First-principles data

Compound & Space group & Theory & Mean spins with what they induce (Cr) [μB] \\
\hline
CrPSe$_3$ & Pnma, #62 & r2SCAN+rVV10 & 3 \\